Simulation summary

compound, space group, case, functional, remark, result
xenotime-type LuPO4, -, "(110) face, slab thickness = 7.2 Å", PBEsol, -, valence band maximum below the vacuum level 7.5 eV
TiZrPb2O6, #107, "aluminum substituting for lead (Al_Pb), site fraction 1/8", PBE, "doubtful: the moment doesn't fit the electron count, so bands are partly filled on this k-mesh", cell spin magnetic moment 0.704 μ_B; maximum atom-resolved spin moment 0.185 μ_B
In2TeSe, #31, "neutral vacant indium site (Va_In) (site 1 of 4), relative to the pure elements, supercell of 32 atoms", MACE-MPA-0+D3(BJ) (machine-learned potential), -, energy of formation 1.7 eV
CsRb3H4, Pm-3m, -, PBEsol, -, electron band mass 0.47 m_0
As2O3, #14, "sheet, 1-layer-thick film", PET-OMAD-S+D3(BJ) (machine-learned potential), doubtful, cleavage energy E_cl 0.4 J/m²
IrCoCl6, -, "molybdenum substituting for iridium (Mo_Ir) in a sheet, site fraction 1/4", HSE06, -, valence band maximum below the vacuum level 7.1 eV
Hf4CN, #65, "(010) face, slab thickness = 11.4 Å", r²SCAN+rVV10, -, N(E) within ~0.2 eV of E_F 0.669 states/eV per atom
NbWS2Te2, P-6m2, "Re substituting for W, 1 in 4", r²SCAN+rVV10, "doubtful: the cells may differ in a second way, such as a distortion that only some of them made, so their differences needn't come from the stated change", N(E) within ~0.4 eV of E_F 0.548 states/eV per atom